compound	space group	case	method	remark	⁶⁷Zn isotropic hyperfine interaction A_iso [MHz]	b(⁶⁷Zn) (hyperfine convention A∥ = a + 2b) [MHz]
InGaZnO₄	P2/m	vacancy–Hf complex (V_{In}–Hf_{In}), Ga and Zn ordered in rows, charge -1, spin 1/2, on the In site with 6 O at a mean 2.19 Å and the In site with 6 O at a mean 2.19 Å, about C1 symmetry, nucleus: Zn with 5 O at 1.97 to 2.20 Å, 2.02 Å from the atom with the most spin	DFT-HSE06	the isotropic part lacks core polarization	-17.7	1.96